| compound | symmetry | system | theory | result |
|---|---|---|---|---|
| CuZnSnO4 | Imma | temp. 300 K | r2SCAN | lattice thermal conductivity 19 W/(m K); isotopically pure lattice thermal conductivity 19 W/(m K); lattice thermal conductivity in 100 nm grains 8.8 W/(m K); lattice thermal diffusivity 6.7 mm²/s; isochoric heat capacity 2.80 MJ/(m³ K); heat capacity weighted anharmonic linewidth percent of frequency 1.3 |
| TlF3 | Pnma | temp. 300 K | r2SCAN | lattice thermal conductivity (a) 3.0 W/(m K); lattice thermal conductivity (b) 2.0 W/(m K); lattice thermal conductivity (c) 2.0 W/(m K) |